First-principles data

Crystal & System & Functional & Remark & Saddle-point energy with respect to the gaseous reactant [eV] \\
\hline
surface reaction SiCl$_3$CH$_3$_ads → CH$_3$_ads + SiCl$_3$_ads at the Ni/Si-terminated (111) surface of NiSi & - & RPBE//rev-vdW-DF2 & only an estimate, as no saddle converged & 1.74 \\
decomposition of surface-bound HCOOH to surface-bound CHOH and O on Mo(110) already carrying 6.2 O adatoms per nm² & surface cell area 1.12 nm² & rev-vdW-DF2 & this method missed its lab check on clean surfaces' barriers; the barrier may be too high, as the path starts above the reactants' lowest state; any barrier to entering the layer is left out & -0.85 \\